{"compound": "(111) surface of TiN with a full oxygen overlayer where the next nitrogen layer would lie and hydrogen on every third oxygen atom", "system": "N atom (in C6H18HfN3; bonded to 2 C and Hf; one of 3 alike) of the adsorbed product of the step O-H* + Hf(NMe2)4 → O-Hf(NMe2)3* + HNMe2, coverage 1.08 per nm²", "method": "RPBE ΔSCF on r2SCAN+rVV10 geometries", "remark": "its lab check passed, but had no case like this; an idealized termination; the product may have lower forms; the hole is probably overscreened in this small cell", "N 1s BE (vs. E_F, one-point calibration to experiment) [eV]": 398.76, "N 1s BE shift from the substrate signal [eV]": 1.54}
{"compound": "Si(100)-2×1 surface saturated with H–Si–Si–NH2 dimers, all oriented the same way within a row", "system": "surface N atom (bonded to H and Si, and to Hf of the adsorbate; level with the adsorbate-free surface's top heavy atom) beside the adsorbed product of the step N-H* + HfCl4 → N-HfCl3* + HCl, coverage 0.85 per nm²", "method": "HSE06 ΔSCF on r2SCAN+rVV10 geometries", "remark": "its lab check passed, but had no case like this; the product may have lower forms", "N 1s XPS peak position on a binding-energy scale zeroed at the adsorbate-free surface's vacuum level and calibrated with one measured line [eV]": 401.30}